Simulation summary

compound, space group, system, theory, result
ordered AlAs0.4Sb0.6, No. 119, +1% (001) biaxial strain, r2SCAN, "minimum optical phonon frequency ω_min at the Γ point (imaginary modes negative) 58.22 cm^-1; κl,avg (300 K) 38.54 W/(m K); κ_lat ⊥ c at 300 K 45.22 W/(m K); directionally averaged lattice thermal conductivity at 300 K without isotope scattering 39.67 W/(m K)"
4H hexagonal Ag, -, -, PBEsol, average DOS within approximately ±0.2 eV of the Fermi level 0.273 states/eV per atom; Fermi velocity averaged over the Fermi surface 13.55 10⁵ m/s
Mn2Ge, No. 194, "[0001], [11-20] shear strain component = +1.5%", PBEsol+DMFT, max. long-lived d moment (PM state) 3.241 μ_B; largest equal-time local magnetic moment of any d shell 3.462 μ_B
InCu2LaO4, No. 164, -, vdW-DF-C09, calculated lowest direct band-gap energy E_dir 0.466 eV